Calculated properties

When InGaPSb in No. 25 is calculated with PET-OMAD-S (machine-learned potential), the atomic volume is 26.8 Å³/atom.
When BeMg3S3Se in No. 160 is calculated with PET-OMAD-S (machine-learned potential), the atomic volume is 21.2 Å³/atom.
When ZrSnGe4Si2O16 in No. 8 is calculated with DFT (PBEsol), the atomic volume is 9.8 Å³/atom.
When Pb4Nb2O9 in P-3m1 (at 8 GPa) is calculated with r2SCAN meta-GGA, the atomic volume is 14.8 Å³/atom.